compound & system & functional & remark & q (E_VBM ≤ EF ≤ E_CBM, GaN) [e] \\
\hline
Si replacing Ga near the interface of Si₃N₄ on the polar GaN surfaces & 0.8 Å deep in GaN, interface 1, Ga-face (0001) GaN/Si₃N₄ & HISS & one site in one model; shallow levels aren't counted & 1 \\